Calculated properties

Task: estimate the ωB97M-V/SMD//B3LYP-D4 result for aqueous-phase scission of the yttrium–oxygen bond in YCl2(H2O)-OY(OH)2(H2O) (a molecular model for Y2O3) by H3PO4 (3 additional explicit waters, etchant concentration 1 mol/L, via initial coordination of the entering group to the metal) (remark: this method missed its lab check; includes the metal's uptake of water; the metal may hold too few waters; forms with a further bridge, which can be much lower, were left out).
Answer: relative Gibbs energy of IM3 (bond unbroken, new non-aqua ligand on the metal center, separated reactants = 0, 25 °C) -151.3 kJ/mol and Gibbs free energy change at 25 °C on going from the separated reactants to transition state 4 (breaking of the Y-O bond) -147.1 kJ/mol

Task: estimate the r2SCAN+rVV10 on rev-vdW-DF2 geometries result for an ordered monolayer of the thiol C6HF5S (R-SH → RS* + ½ H2, R = pentafluorophenyl) on pristine Ta(110) (grafting density 3.26 molecules/nm², 2 per simulation cell) (remark: this kind of calculation missed its lab check; such changes were mostly too negative; a ring has leant over, and binds through its carbons).
Answer: WF shift vs. uncoated substrate 0.30 eV

Task: estimate the r2SCAN ΔSCF on r2SCAN+rVV10 geometries result for an O atom (in C6H16HfN2O; bonded to Hf; accepting 2 H bonds from O) of the adsorbed product of the step O-Hf(NEtMe)3* + O → O-HfO(NEtMe)2* + NEtMe (earlier: Hf(NEtMe)4 binds at O-H and loses NEtMe as HNEtMe) on α-cristobalite SiO2(101) surface with 4.9 single silanol groups per nm² (surface concentration Γ = 0.61 nm⁻²) (remark: not checked against measurements; the product may have lower forms).
Answer: O 1s core-level shift with respect to O bound to 2 H atoms in gaseous H2O -5.00 eV, O 1s BE shift, initial-state part (reference: O bonded to 2 H in gas-phase H2O) -1.26 eV and core-hole screening part of the O 1s CLS relative to O coordinated to 2 H in an isolated H2O molecule -3.74 eV

Q: What does r2SCAN with semicore states give for a Zn atom (bonded to 4 O at 1.90 to 2.10 Å) in a-InZnO (In:Zn = 1:5) (defect-free, melt-quenched sample 6) (remark: such values missed their lab check; a learned potential made the glass)?
A: The ⁶⁷Zn C_Q is -25.6 MHz.

Q: What does RPBE give for Pd 4-atom cluster supported on TiN(111) with a complete O layer occupying the next layer of N sites (prior to any reaction with the substrate) (remark: the same calculation in r2SCAN+rVV10 missed its lab check; an idealized termination)?
A: The heaped or upright form energy, taken relative to the flat-lying form is -1.24 eV.

Q: What does rev-vdW-DF2 give for the Hf(CH2) adsorbate on the Si termination of HfSi(210) (axis convention b < c < a) (remark: this method missed its lab check)?
A: The formation energy relative to Hf(s), CH4(g) and H2(g) is 1.65 eV.

Q: What does r2SCAN meta-GGA give for the Σ9 (221)[1-10] symmetric tilt GB in fcc Cu with substitutional Pb (uniaxial tensile strain along the GB normal at 0 K with fixed transverse dimensions, one lead atom per 0.39 nm² of GB, bicrystal of 80 sites, 5.1 Å wide at its narrowest, 12 Å between GBs, strain measured from the undoped bicrystal's length)?
A: The length of the most elongated Cu–Cu bond at 0% strain is 2.63 Å and the max. cavity radius r_max (to nearest nucleus, ε = 0%) is 2.0 Å.

Task: estimate the PBEsol with a finer k-mesh on r2SCAN+rVV10 geometries result for a polar orthorhombic Hf0.5Zr0.5O2(111) thin film (space group Pca2_1) with iridium (111) top and bottom electrodes shorted together (6 cation planes thick, ordered alloy, fcc Ir strained to fit the film, abrupt single-domain model, polarization counted from cubic fluorite, polarized from bottom to top, with one O vacancy just under cation plane 6 from the bottom (by its place in the cubic fluorite), on a site that is fourfold in the bulk, one per 45 Å², neutral cell) (remark: not checked against measurements).
Answer: E_f(vacancy) (vs. O2 at 0 K, uncorrected) 4.85 eV

Q: What does r2SCAN with semicore states give for an O atom (bonded to 1 Ga and 3 Zn at 1.88 to 2.15 Å) in a-GaZnO (Ga:Zn = 1:5) (defect-free, melt-quenched sample 7) (remark: such values missed their lab check; a learned potential made the glass)?
A: The C_Q (e²qQ/h) of ¹⁷O is -2.02 MHz.

Task: estimate the r2SCAN on r2SCAN+rVV10 geometries result for an N atom (bonded to 2 C and Hf, and to Zn of the surface) of intact adsorbed HfCp(NMe2)3 on hydroxylated wurtzite ZnO(0001), with 5.6 bridging OH per nm² (coverage 0.92 per nm²) (remark: the slab has an unscreened polarization field; partly dissociated, with a bond stretched by over 18%; a bond of the surface opens).
Answer: Bader effective charge of nitrogen in the ground state -1.23 e, Bader charge of N with the core hole (hole charge included) -1.19 e and ΔN_Bader of the adsorbate (core-hole state minus ground state, overestimates charge transfer) 0.23

Q: What does binary-encounter-Bethe (BEB) theory on G0W0 levels//ωB97X-D3(BJ) give for gaseous CF2Cl (name: chlorodifluoromethyl radical) (remark: not checked against measurements)?
A: The total electron ionization cross section at 100 eV is 6.97 Å², the total electron ionization cross section at 200 eV is 6.01 Å², the total electron ionization cross section at 500 eV is 3.78 Å² and the total electron ionization cross section at 1000 eV is 2.36 Å².

Q: What does r2SCAN meta-GGA give for TaN (space group P-62m) (ε-phase structure, in tension along [0001], other stresses relaxed) (remark: not checked against measurements; in r2SCAN an instability sets in before the peak)?
A: The engineering strain at the peak of the tensile stress–strain curve is 32.5 %.